We ran r2SCAN meta-GGA on VNbO5 (Pnma) and found that its cell volume per atom is 16.5 Å³/atom.